DFT results

HfCl4 adsorbed on Si<sub>0.5</sub>Ge<sub>0.5</sub>(100) with Si–Ge dimers each carrying OH on the Si and H on the Ge, the OH alternating sides along the row (cell footprint 1.22 nm²) was studied in transition-state theory on HSE06-D3(BJ)//r2SCAN+rVV10 (remark: not checked against measurements; one random arrangement of the alloy), where its Arrhenius activation energy of molecular desorption at 250 °C equals 1.25 eV, its log10(k<sub>des</sub>/s⁻¹) for molecular desorption at 150 °C equals 2.2, its log10(k<sub>des</sub>/s⁻¹) for molecular desorption at 250 °C equals 5.1, its log10(k<sub>des</sub>/s⁻¹) for molecular desorption at 350 °C equals 7.0 and its log10(k<sub>des</sub>/s⁻¹) for molecular desorption at 450 °C equals 8.4.
The initial uptake of RuO4 with no inhibitor on Si(100)-(2×1), with one Cl on each dimer atom versus amorphous SiO2 with 4.1 OH per nm² (precursor at 10 Pa) was studied in transition-state theory on optB88-vdW//r2SCAN+rVV10 (no better than guessing on published processes) (remark: r2SCAN+rVV10 missed its lab check on sticking probabilities; first steps on ideal surfaces, not a film's selectivity; one patch of a glass that a learned potential made; the limits are for a further step that takes 1 s or no time; the slab has a lower form; this approach missed its lab check on selectivity; uptake on Cl-terminated Si may be too high), where its lower-limit uptake-rate ratio of chlorine-passivated silicon to SiO<sub>2</sub> at 150 °C (log10 scale) equals 10.1, its lower-limit uptake-rate ratio of chlorine-passivated silicon to SiO<sub>2</sub> at 250 °C (log10 scale) equals 9.0, its lower-limit uptake-rate ratio of chlorine-passivated silicon to SiO<sub>2</sub> at 350 °C (log10 scale) equals 8.2, its upper limit at 150 °C of log10(uptake rate on Cl-terminated Si / uptake rate on SiO<sub>2</sub>) equals 22.2, its upper limit at 250 °C of log10(uptake rate on Cl-terminated Si / uptake rate on SiO<sub>2</sub>) equals 21.1 and its upper limit at 350 °C of log10(uptake rate on Cl-terminated Si / uptake rate on SiO<sub>2</sub>) equals 20.3.
The reaction O-H* + Y(MeCp)3 → O-Y(MeCp)2* + MeCpH (Y(MeCp)3 = tris(methylcyclopentadienyl)yttrium) at a full inhibitor layer of (dimethylamino)trimethylsilane (bound by SiMe3(NMe2) + H* → SiC3H9* + C2H7N; 2.8 per nm²), less one molecule per cell, on OH-terminated amorphous SiO<sub>2</sub> (4.1 OH nm⁻²) (1.45 nm² supercell, gas pressure 10 Pa) was studied in transition-state theory on rev-vdW-DF2//r2SCAN+rVV10 (remark: not checked against measurements; one patch of a glass that a learned potential made; the slab has a lower form; with estimated vibrations), where its Arrhenius activation energy for reaction from the adsorbed state (250 °C) equals 0.86 eV, its log10 of the rate constant from the adsorbed state in s⁻¹ at 250 °C equals 2.8, its decadic logarithm of the reverse reaction rate constant, k in s⁻¹, at 250 °C equals 5.8 and its log10 γ (γ = reaction probability per collision) at 250 °C equals -8.2.
MoCl5 adsorbed on a full inhibitor layer of butanethiol (bound by BuSH → C4H9S* + ½ H2; 5.0 per nm²), less one molecule per cell, on Mo(110) surface covered by half a monolayer of oxygen on triply coordinated sites in a (2×1) pattern (1.82 nm² supercell, gas pressure 10 Pa) was studied in transition-state theory on rev-vdW-DF2//r2SCAN+rVV10 (remark: not checked against measurements; each molecule is taken to wait as the bound ion; the adsorbed precursor is ionized, so this holds only at about one per cell; the reference layer relaxed to a lower form; with estimated vibrations), where its log10 of the equilibrium fractional coverage of the molecular (non-dissociated) precursor state at 400 °C, ignoring its reactions equals -4.0.
Within r2SCAN+rVV10, bis(tert-butylimido)bis(dimethylamido)molybdenum adsorbed on OH-terminated amorphous HfO<sub>2</sub> (6.7 OH nm⁻²) (cell footprint 2.39 nm²) (remark: not checked against measurements; one patch of a glass that a learned potential made) is found to have a molecular adsorption energy (negative if bound) of -1.70 eV.
Within transition-state theory on r2SCAN+rVV10, the reaction LaCp3 → C15H14La* + H* (by C-H scission, with the H going to the surface's N; LaCp3 = tris(cyclopentadienyl)lanthanum) on bare TiN(100) (1.16 nm² cell, gas at 10 Pa) (remark: this method missed its lab check on sticking probabilities; with estimated vibrations) is found to have a log10 of the frequency factor for reaction of the adsorbed molecule in s⁻¹ at 250 °C of 13.6 and a log10 of the rate constant from the adsorbed state in s⁻¹ at 250 °C of 7.7.
Within rev-vdW-DF2//r2SCAN+rVV10, the reaction O-H* + Mo(PhEt)2 → O-Mo(PhEt)(PhEt·H)* (Mo(PhEt)2 = bis(ethylbenzene)molybdenum) on amorphous WO3 with 4.1 OH per nm² (a model of tungsten's native oxide) (1.46 nm² cell) (remark: r2SCAN+rVV10 missed its lab check on barriers; a lower path may exist; a spin crossing wasn't calculated; an electron probably moves on adsorption; one patch of a glass that a learned potential made; the adsorbed molecule is an ion; the path was followed in a higher electronic state) is found to have an activation barrier from the adsorbed state of 1.07 eV.
Within optB88-vdW//r2SCAN+rVV10, the reaction Ru(tmm)(CO)3 → C7H5O3Ru* + H* (by C-H scission; Ru(tmm)(CO)3 = tricarbonyl(trimethylenemethane)ruthenium) at a full inhibitor layer of phenylphosphonic acid (bound by PhPO3H2 → PC6H6O3* + ½ H2; 1.9 per nm²) on clean Ru(0001) (cell footprint 1.57 nm²) (remark: not checked against measurements; the inhibitors move aside, over an unknown barrier) is found to have an adsorbed-product state energy with respect to the isolated reactants of 0.70 eV.